DFT results

formula  space group  case  functional  remark  result
ordered AlSb0.125As0.875  F-43m  Sn_Sb, ordered alloy  DD-RSH-CAM  a lower state may be missing; this method missed its lab check on levels  full width at half maximum of the emission band at room temperature for electron capture at charge 0 0.32 eV
ordered Hf0.5Zr0.5O2  P-1  Co_Zr, ordered alloy  DD-RSH-CAM  this method missed its lab check on levels  full width at half maximum of the emission band at room temperature for electron capture at charge -1 0.76 eV
ordered Ga0.75Al0.25P  P-43m  Ca_Al, ordered alloy  HSE06  not converged with the cell's size; not checked against measurements  full width at half maximum of the emission band at room temperature for electron capture at charge 0 0.28 eV
zincblende zinc sulfide  -  B replacing Zn  DD-RSH-CAM  a charge may not be stable; this method missed its lab check on levels  300 K emission peak width (FWHM) for capture of a VBM hole by the 0 charge state 0.60 eV
ordered In0.25Al0.75As  P-43m  K_In, ordered alloy  HSE06  -  full width at half maximum of the emission band at room temperature for electron capture at charge -1 0.24 eV
cristobalite-like germanium(IV) selenide  I-42d  Rh_Ge  DD-RSH-CAM  -  full width at half maximum of the emission band at room temperature for electron capture at charge 0 0.33 eV
ordered Mg0.75Cd0.25Te  P-43m  Zr_Cd, ordered alloy  HSE06  -  full width at half maximum of the emission band at room temperature for electron capture at charge +2 0.31 eV
ordered ZnSe0.25S0.75  P-43m  Sb_S, ordered alloy  HSE06  not checked against measurements  full width at half maximum of the emission band at room temperature for electron capture at charge 0 0.39 eV
rhombohedral BaTiO3  R3m  Fe on Ti's site  DD-RSH-CAM  this method missed its lab check on levels  300 K emission peak width (FWHM) for capture of a VBM hole by the -2 charge state 0.75 eV
1T-HfS2  P-3m1  Ir on Hf's site  DD-RSH-CAM  -  full width at half maximum of the emission band at room temperature for electron capture at charge 0 0.32 eV
cubic diamond (carbon)  -  Ag_i  DD-RSH-CAM  a lower state may be missing; not converged with the cell's size; this method missed its lab check on levels  300 K emission peak width (FWHM) for capture of a VBM hole by the -1 charge state 0.30 eV
ordered Mg0.5Zn0.5O  Pmc21  Co_i, ordered alloy  HSE06  a lower state may be missing; this method missed its lab check on levels  300 K emission peak width (FWHM) for capture of a VBM hole by the +1 charge state 0.76 eV
GaAlSb2  P-4m2  Br on Sb's site, an ordered alloy  HSE06  a charge may not be stable  300 K emission peak width (FWHM) for capture of a VBM hole by the +1 charge state 0.34 eV